First-principles data

[r2SCAN+rVV10] CuAuI₂ (P2₁/m): density = 7.48 g/cm³, energy above competing phases = 107 meV/atom, cohesive energy = 2.74 eV/atom
[r2SCAN] U3P3S (C2): volume = 20.8 Å³ per atom
[r2SCAN+rVV10] InCl (P2₁3): density = 4.26 g/cm³, cohesive energy = 2.95 eV/atom; vs measured: InCl (phase not stated): density = 4.19 g/cm³ (cubic)
[PBE] Pr3Au3Bi4 (I-43d) (remark: 4f moments left out): magnetic moment = 0.00 μB per atom
[r2SCAN] BaSrF₄ (P2₁/m): calculated least direct gap = 8.00 eV
[HSE06] CsPF₆ (R-3m): calculated least direct gap = 10.00 eV
[r2SCAN] GdY₃S₃ (Pm-3m): volume = 23.8 Å³ per atom
[r2SCAN] orthorhombic CuS (Cmcm): magnetic moment = 0.00 μB per atom
[r2SCAN+rVV10] ZnInGaS₄ (R3m): volume = 21.2 Å³ per atom
[r2SCAN] Ni2ZnB (P21/m): volume = 9.9 Å³ per atom
[DD-RSH-CAM with spin-orbit coupling] Ba3GaSnH5 (R3m): calculated excess of the least direct gap over the band gap by DD-RSH-CAM = 0.61 eV
[r2SCAN+rVV10] Na₂Ca₄Te₂Se₃ (P-3m1): magnetic moment = 0.00 μB per atom
[r2SCAN+U] LiCrV2O4 (P2/c): volume = 9.3 Å³ per atom
[r2SCAN] Li₃Cr₂MoO₆ (C2/m): volume = 9.0 Å³ per atom
[r2SCAN] Li₃EuBi₂ (P-3m1): largest atomic moment = 6.77 μB, magnetisation = 0.00 T, size of the spin polarisation at Fermi level = 0.0 %, lead of parallel spins over the best other order = -12 meV per magnetic atom
[r2SCAN+rVV10] MgTlBi (P-62m): density = 8.29 g/cm³, energy above competing phases = 83 meV/atom, cohesive energy = 2.35 eV/atom, states at Fermi level = 0.33 per eV per atom